| Crystal | Symmetry | Theory | Result | experimental value |
|---|---|---|---|---|
| Zr3TeSe3 | P63/m | r2SCAN | volume 27.2 Å³ per atom | - |
| KN3 | P4/mmm | r²SCAN, of the electrons alone, at long wavelengths | refractive index 1.536; birefringence 0.392 | KN3 (I4/mcm): size of the birefringence = 0.14 (at 589 nm, approximate value) |